* parallel bilayer of GaSe-type InS sliding from AbbA BccB to AbbA CaaC stacking, stacking order: bottom → top, anions: uppercase: rev-vdW-DF2 (remark: the same calculation in r2SCAN+rVV10 missed its lab check) width of a shear domain wall (Frenkel-Kontorova model) 3.31 nm
* S/S-interfaced GaSe-type In2SSe bilayer, atomic planes Se-In-In-S-S-In-In-Se from the bottom, sliding AbbA BccB to AbbA CaaC, stacking order: bottom → top, anions: uppercase: LDA (remark: the same calculation in r2SCAN+rVV10 missed its lab check) width of a shear domain wall (Frenkel-Kontorova model) 3.01 nm
* antiparallel bilayer CdCl2 sliding from AbC AcB to AbC BaC stacking, stacking order: bottom → top, anions: uppercase: r2SCAN+rVV10 (remark: this method missed its lab check) width of a shear domain wall (Frenkel-Kontorova model) 2.78 nm
* antiparallel bilayer of CdI2-type CaCl2 sliding from AbC AcB to AbC BaC stacking, stacking order: bottom → top, anions: uppercase: LDA (remark: the same calculation in r2SCAN+rVV10 missed its lab check) width of a shear domain wall (Frenkel-Kontorova model) 2.73 nm